When an O atom (bonded to 2 In and 1 Zn; to 3 In and 1 Zn without the defect; 2.76 Å from the defect) at an O vacancy holding one H (charge -1; as H on metal; the missing O was bonded to 1 In, 1 Ga and 1 Zn; nearest metals In at 1.7 Å, In at 2.0 Å, In at 2.3 Å, Zn at 2.3 Å and Zn at 3.7 Å) in amorphous indium gallium zinc oxide with an atomic ratio of In:Ga:Zn = 5:1:6 is calculated with DFT (r2SCAN) (remark: not checked against measurements; a learned potential made the glass; the structure isn't a minimum in HSE06; metals trap two of the electrons, and in HSE06 such forms are almost never as stable as charge +1; without the cell's charged background, about 0.2 eV higher per unit of positive charge; with the core hole its sign may differ), the initial-state O 1s binding-energy shift (relative to its element's mean in the defect-free film) is -0.50 eV and the initial-state O 1s binding-energy shift (relative to the same atom without the defect) is -0.03 eV. When an Ag-for-Zr substitution (Ag_Zr) in polar orthorhombic ZrO2 is calculated with DD-RSH-CAM, the zero phonon line (electron capture at charge -2) is 3.36 eV, the relaxation energy (electron capture at charge -2) is 1.18 eV, the mean phonon energy (electron capture at charge -2) is 66 meV, the lower bound on the Huang Rhys factor (electron capture at charge -2) is 17.8, the classical barrier to nonradiative capture (electron capture at charge -2) is 1.00 eV and the emission peak if radiative (electron capture at charge -2) is 2.18 eV.